With PBEsol, we obtain for γ-TiAl (P4/mmm) a Debye temperature Θ_D from the average sound velocity of 551.2 K.
With PBEsol, we obtain for NbCrC (P3m1) a Debye temperature Θ_D from the average sound velocity of 602.2 K.
With PBEsol, we obtain for LiBiO3 (R3c, no. 161) a Debye temperature Θ_D from the average sound velocity of 431.9 K.
Calculations on HgBe3S2Se2 (Pmm2) with PBEsol yield a Debye temperature Θ_D from the average sound velocity of 352.4 K.